Simulation summary

F-43m GaP(110) on R-3m CaCN2(01-12) by r²SCAN+rVV10 with HSE06 band edges -> VBM of GaP relative to CaCN<sub>2</sub> 2.20 eV, CBM of GaP relative to CaCN<sub>2</sub> -0.443 eV
In0.8125Ga0.1875As0.6875P0.3125/In0.0625Al0.9375As on InP(001) by HSE06 with spin–orbit coupling -> CBM of In<sub>0.0625</sub>Al<sub>0.9375</sub>As relative to In<sub>0.8125</sub>Ga<sub>0.1875</sub>As<sub>0.6875</sub>P<sub>0.3125</sub> 0.646 eV, VBM of In<sub>0.8125</sub>Ga<sub>0.1875</sub>As<sub>0.6875</sub>P<sub>0.3125</sub> relative to In<sub>0.0625</sub>Al<sub>0.9375</sub>As 0.285 eV, computed band gap E<sub>g</sub> of In<sub>0.8125</sub>Ga<sub>0.1875</sub>As<sub>0.6875</sub>P<sub>0.3125</sub> 0.728 eV, computed band gap E<sub>g</sub> of In<sub>0.0625</sub>Al<sub>0.9375</sub>As 1.66 eV
I-42d CdSiAs<sub>2</sub>(101) covered by Fm-3m Au(110) by r²SCAN+rVV10 -> shortest nearest-neighbor distance across the interface 2.32 Å, interfacial dipole shift 0.377 eV
F-43m BN(110) covered by F-43m AlAs(110) by r²SCAN+rVV10 -> work of interfacial separation 0.328 J m⁻², shortest nearest-neighbor distance across the interface 1.96 Å, interfacial dipole shift -0.173 eV
MoTe<sub>2</sub>/WTe<sub>2</sub> bilayer by r²SCAN+rVV10 -> E<sub>bind</sub> 17.1 meV Å⁻², d<sub>interlayer</sub> 3.90 Å, dipole-induced potential step at the interface 0.0470 eV
P4/nmm BiOCl(001) on P4/nmm BiOF(001) by r²SCAN+rVV10 with HSE06 band edges -> VBM of BiOCl relative to BiOF -0.755 eV, CBM of BiOCl relative to BiOF -1.59 eV
P4<sub>2</sub>/nmc HgI<sub>2</sub>(001) covered by Fm-3m KCl(100) by r²SCAN+rVV10 -> work of interfacial separation 0.207 J m⁻², shortest nearest-neighbor distance across the interface 3.79 Å, interfacial dipole shift -0.309 eV
Fm-3m SrF2(110) on R3m BaTiO3(11-20) by r²SCAN+rVV10 -> work of interfacial separation 0.885 J m⁻², shortest nearest-neighbor distance across the interface 2.40 Å, interfacial dipole shift -1.40 eV
GaAs<sub>1−x</sub>Sb<sub>x</sub> (x = 0.9375)/In<sub>x</sub>Al<sub>1−x</sub>As (x = 0.5625) on In<sub>0.5</sub>Ga<sub>0.5</sub>As(110) by HSE06 with spin–orbit coupling -> CBM of In<sub>0.5625</sub>Al<sub>0.4375</sub>As relative to GaAs<sub>0.0625</sub>Sb<sub>0.9375</sub> -0.177 eV, VBM of GaAs<sub>0.0625</sub>Sb<sub>0.9375</sub> relative to In<sub>0.5625</sub>Al<sub>0.4375</sub>As 1.09 eV, computed band gap E<sub>g</sub> of GaAs<sub>0.0625</sub>Sb<sub>0.9375</sub> 0.395 eV, computed band gap E<sub>g</sub> of In<sub>0.5625</sub>Al<sub>0.4375</sub>As 1.31 eV
P6<sub>3</sub>/m Nb<sub>3</sub>Te<sub>4</sub>(10-10) covered by Fm-3m ScSe(100) by r²SCAN+rVV10 -> shortest nearest-neighbor distance across the interface 2.63 Å
Cmcm TiSi2(010) on F-43m BAs(110) by r²SCAN+rVV10 -> shortest nearest-neighbor distance across the interface 2.17 Å, interfacial dipole shift -0.848 eV
Au(110)/1L-MoSe<sub>2</sub> by r²SCAN+rVV10 -> ideal work of separation (unrelaxed) 0.819 J m⁻², out-of-plane spacing between the 2D layer and the electrode 2.56 Å, WF of the contact 5.01 eV, vacuum-level shift ΔE<sub>vac</sub> upon sheet adsorption -0.636 eV
monolayer MoSSe (Se side down) on TiTe2 by r²SCAN+rVV10 with HSE06 band edges (remark: this method failed a lab check: a barrier's change between two contacts, against spectra) -> Φ<sub>Bn</sub> 1.30 eV, Φ<sub>Bp</sub> 0.643 eV
Pm-3m BaSnO<sub>3</sub>(110) covered by Pm-3m NiAl(110) by r²SCAN+rVV10 -> shortest nearest-neighbor distance across the interface 1.89 Å, interfacial dipole shift 0.383 eV
tetragonal indium antimonate [No. 109] by hybrid DFT (HSE06) -> computed band gap 2.21 eV
tetragonal BeGa<sub>4</sub>GeP<sub>8</sub>SnZn [No. 111] by DFT (r2SCAN) -> in-plane strain for the best match to the Si(001) substrate without symmetry breaking 0.0 %, minimum coincidence cell area A<sub>min</sub> on Si(001) (misfit ≤ 2%) 30 Å², ε<sub>misfit</sub> for the best simple lattice match to Si(001) without symmetry breaking 0.0 %, ε<sub>misfit</sub> on Si(001) (best simple lattice match) 0.0 %